Simulation summary

* Si(001) surface with 1 Ge, 1 P and 3 H atoms added (configuration 869654): PBEsol energy relative to the initial configuration -1.84 eV